harmonic transition-state theory on RPBE//rev-vdW-DF2 predicts that the reaction Ni(CH3N(CH3)CH2C(CH3)O)(dmap)* → Ni(dmap)* + CH3N(CH3)CH2C(CH3)O* on Ni-terminated δ-Ni2Si(100) (axes b < a < c) (dmap: 1-dimethylamino-2-propoxide) has a log10 of the forward rate constant in s⁻¹ (200 °C) of 12.2, a log10 of the forward rate constant in s⁻¹ (300 °C) of 12.4, a log10 of the forward rate constant in s⁻¹ (400 °C) of 12.6 and a log10 of the backward rate constant in s⁻¹ (300 °C, per site at unit coverages) of 2.0.
harmonic transition-state theory on r2SCAN+rVV10//rev-vdW-DF2 predicts that the reaction Ni(acac)2* → Ni(CH3C(O)CHC(CH2)O)(acac)* + H* on Al-terminated Ni2Al3(10-11) (acac: acetylacetonate) (remark: the same calculation in rev-vdW-DF2 missed its lab check on barriers) has a log10 of the forward rate constant in s⁻¹ (200 °C) of 3.5, a log10 of the forward rate constant in s⁻¹ (300 °C) of 5.0, a log10 of the forward rate constant in s⁻¹ (400 °C) of 6.1, a log10 of the backward rate constant in s⁻¹ (300 °C, per site at unit coverages) of 2.8 and a log10 of the reaction probability per collision from the gas (300 °C) of 0.0.
harmonic transition-state theory on RPBE//rev-vdW-DF2 predicts that the reaction Ni(CH3NC(CH3)NCH2)* → Ni* + CH3NC(CH3)NCH2* on Ni/Si-terminated NiSi(010) (axes b < a < c) (remark: the barrier may be far too high, as the top wasn't joined to the reactant; no saddle, as the path falls straight to the products) has a log10 of the forward rate constant in s⁻¹ (200 °C) of 6.7, a log10 of the forward rate constant in s⁻¹ (300 °C) of 7.6, a log10 of the forward rate constant in s⁻¹ (400 °C) of 8.2 and a log10 of the backward rate constant in s⁻¹ (300 °C, per site at unit coverages) of 8.7.
harmonic transition-state theory on optB88-vdW//rev-vdW-DF2 gives the reaction Ta(NH3)Cp(CO)* → Ta(NH3)(Cp)* + CO* on N-terminated ε-TaN(10-11) (remark: the same calculation in rev-vdW-DF2 missed its lab check on barriers) a log10 of the forward rate constant in s⁻¹ (200 °C) of 4.8, a log10 of the forward rate constant in s⁻¹ (300 °C) of 6.2, a log10 of the forward rate constant in s⁻¹ (400 °C) of 7.1 and a log10 of the backward rate constant in s⁻¹ (300 °C, per site at unit coverages) of 13.0.
harmonic transition-state theory on rev-vdW-DF2 gives AlCl3* → AlCl2* + Cl* on Al-terminated RuAl(100) with 5.6 Cl nm⁻² preadsorbed (simulation cell of 1.07 nm² in the surface plane) (remark: this method missed its lab check on clean surfaces' barriers; the saddle has no imaginary mode on a rigid slab; the search may have missed a lower arrangement of the layer; may be too fast, as any rise to the separated fragments isn't counted) a log10 of the forward rate constant in s⁻¹ (200 °C) of 7.0, a log10 of the forward rate constant in s⁻¹ (300 °C) of 8.1 and a log10 of the forward rate constant in s⁻¹ (400 °C) of 8.8.
harmonic transition-state theory on RPBE//rev-vdW-DF2 gives the reaction Al(Me-amd)I* → AlI* + Me-amd* on Al/Cu-terminated η2-CuAl(001) (axes b < c < a) (Me-amd: N,N'-dimethylacetamidinate) (remark: the saddle has no imaginary mode on a rigid slab) a log10 of the forward rate constant in s⁻¹ (200 °C) of 5.9, a log10 of the forward rate constant in s⁻¹ (300 °C) of 7.3, a log10 of the forward rate constant in s⁻¹ (400 °C) of 8.3 and a log10 of the backward rate constant in s⁻¹ (300 °C, per site at unit coverages) of 6.2.
harmonic transition-state theory on rev-vdW-DF2 predicts that the reaction Hf(N(CH3)2)(NH2)(Cp)* → Hf(N(CH3)2)Cp(NH)* + H* on Hf/N-terminated HfN(100) (remark: this method missed its lab check on barriers; the barrier may be too low, as DFT didn't follow the whole path) has a log10 of the forward rate constant in s⁻¹ (200 °C) of 5.3, a log10 of the forward rate constant in s⁻¹ (300 °C) of 6.6, a log10 of the forward rate constant in s⁻¹ (400 °C) of 7.5 and a log10 of the backward rate constant in s⁻¹ (300 °C, per site at unit coverages) of 0.4.
harmonic transition-state theory on r2SCAN+rVV10//rev-vdW-DF2 gives the reaction Rh(EtCp)(CO)2* → Rh(CO)2* + (EtCp)* on Rh(111) precovered with 7.6 CO per nm² (1.57 nm² cell) (remark: the same calculation in rev-vdW-DF2 missed its lab check on clean surfaces' barriers; the energy of spin polarization is rev-vdW-DF2's; only an estimate, as no saddle converged; the slab's lower magnetic state isn't used; may be too fast, as any rise to the separated fragments isn't counted) a log10 of the forward rate constant in s⁻¹ (200 °C) of -18.8, a log10 of the forward rate constant in s⁻¹ (300 °C) of -12.9 and a log10 of the forward rate constant in s⁻¹ (400 °C) of -8.7.
harmonic transition-state theory on optB88-vdW//rev-vdW-DF2 predicts that Mo(HBr)(NH2)Br* → Mo(NH2)Br* + HBr* on the Mo/N-terminated β-Mo2N(001) surface (remark: the same calculation in rev-vdW-DF2 missed its lab check on barriers) has a log10 of the forward rate constant in s⁻¹ (200 °C) of 11.5, a log10 of the forward rate constant in s⁻¹ (300 °C) of 11.7 and a log10 of the forward rate constant in s⁻¹ (400 °C) of 11.9.
harmonic transition-state theory on r2SCAN+rVV10//rev-vdW-DF2 predicts that H loss from adsorbed AlH(CH3)2 to give Al(CH3)2* and H* on the Al/Ni termination of NiAl(110) after preadsorption of 7.5 CH3/nm² (simulation cell of 0.94 nm² in the surface plane) (remark: the same calculation in rev-vdW-DF2 missed its lab check on clean surfaces' barriers; the layer rearranges into a lower form than its reference; an adsorbed state may be short-lived; the layer has a lower arrangement that the search missed; counts from the reactant's rearranged layer; the top may be too high, as its layer is in a higher form than the reactant's) has a log10 of the forward rate constant in s⁻¹ (200 °C) of 10.8, a log10 of the forward rate constant in s⁻¹ (300 °C) of 11.2 and a log10 of the forward rate constant in s⁻¹ (400 °C) of 11.5.
harmonic transition-state theory on optB88-vdW//rev-vdW-DF2 predicts that the IrCl3* → IrCl2* + Cl* step on IrSi(011) with Si termination, axes b < a < c, and 19.1 Ir per nm² preadsorbed (simulation cell of 1.57 nm² in the surface plane) (remark: the same calculation in rev-vdW-DF2 missed its lab check on clean surfaces' barriers; the surface itself rearranges; an adsorbed state may be short-lived; it may split as it lands; may be too fast, as any rise to the separated fragments isn't counted) has a log10 of the forward rate constant in s⁻¹ (200 °C) of 11.1, a log10 of the forward rate constant in s⁻¹ (300 °C) of 11.4 and a log10 of the forward rate constant in s⁻¹ (400 °C) of 11.5.
harmonic transition-state theory on RPBE//rev-vdW-DF2 predicts that the reaction MoF5* + Si* → MoF4* + SiF* on Si-terminated Mo3Si(110) precovered with 8.9 Si per nm² (1.35 nm² cell) (remark: only an estimate, as no saddle converged; may be too fast, as any rise to the separated fragments isn't counted) has a log10 of the forward rate constant in s⁻¹ (200 °C, per site at unit coverages) of 11.7, a log10 of the forward rate constant in s⁻¹ (300 °C, per site at unit coverages) of 12.0 and a log10 of the forward rate constant in s⁻¹ (400 °C, per site at unit coverages) of 12.3.